Calculated properties

ωB97M-V/SMD//B3LYP-D4 with no outer waters predicts that aqueous [Hg(C3H4N2)(OH)(H2O)]⁺ (T-shaped, singlet, ligand bound by 1 ring N, protonated at ring N; ligand, in any protonation state: imidazole) has a Wiberg bond order between mercury and the coordinated ring nitrogen of 0.39 and a WBI(Hg–OH) of 0.47.